Simulation summary

DFT (r2SCAN) predicts that Mn occupying Al sites at the (211) twin boundary of θ-CuAl<sub>2</sub> (substituting for Al 0.7 Å from the boundary plane, one solute atom per 0.74 nm²) (remark: not checked against measurements) has a bulk-to-segregation-site energy difference for the solute, substitutional in bulk CuAl<sub>2</sub> as reference (negative = exothermic segregation) of -0.18 eV.